{"compound": "GeTe", "space_group": "R3m", "observed": "GeTe (trigonal, R3m): formation enthalpy = -48.5 kJ/mol (298 K)", "method": "vdW-DF-cx", "energy of formation [eV/atom]": 0.09}
{"compound": "monoclinic Ca₃LaAlAs₄", "space_group": "Cc", "method": "DFT (r2SCAN)", "energy of formation [eV/atom]": -1.35}